Measurements on Ni (Fm-3m) find a resistivity of 7.2 μΩ cm (bulk). At the phonons alone in PBEsol, with the spins held in order, at 300 K level, nickel shows a phonon-limited electrical resistivity at 300 K of 1.68 μΩ-cm and a mean free path of conduction electrons at 300 K limited by lattice vibrations alone of 70.6 nm.
At the phonons alone in PBEsol, with the spins held in order, at 300 K level, MnNiGe (space group F-43m) shows a phonon-limited electrical resistivity at 300 K of 11.49 μΩ-cm and a mean free path of conduction electrons at 300 K limited by lattice vibrations alone of 11.3 nm.
Experiment gives FeCo (phase not stated) a resistivity of 7 μΩ cm (298 K). At the phonons alone in PBEsol, with the spins held in order, at 300 K level, B2 FeCo shows a phonon-limited electrical resistivity at 300 K of 2.45 μΩ-cm and a mean free path of conduction electrons at 300 K limited by lattice vibrations alone of 59.9 nm.
According to phonons alone in PBEsol, with the spins held in order, at 300 K, C15b ZrNi₅ has a phonon-limited electrical resistivity at 300 K of 24.53 μΩ-cm and a mean free path of conduction electrons at 300 K limited by lattice vibrations alone of 5.0 nm.